Calculated properties

We ran transition-state theory on r2SCAN+rVV10 on the reaction SiH3CH3(g) → SiH2CH3* + H* (dissociative adsorption) at the two atoms of one dimer (bare Si and bare Si) on otherwise Br-passivated Si(001)-2×1 surface (A = 2.36 nm² per surface cell) (remark: this method missed its lab check on barriers) and found that its log10 of the rate of crossing the barrier in s⁻¹ (from the gas at 1 Torr, per free site, 400 °C) is 4.6, its log10 of the rate of crossing the barrier in s⁻¹ (from the gas at 1 Torr, per free site, 600 °C) is 3.9, its log10 of the rate of crossing the barrier in s⁻¹ (from the gas at 1 Torr, per free site, 800 °C) is 3.6, its log10 of the rate of crossing the barrier in s⁻¹ (from the gas at 1 Torr, per free site, 1000 °C) is 3.3, its log10 of the rate constant of crossing the barrier in s⁻¹ (from the adsorbed state, 400 °C) is 10.6 and its log10 of the rate constant of crossing the barrier in s⁻¹ (from the adsorbed state, 600 °C) is 11.1.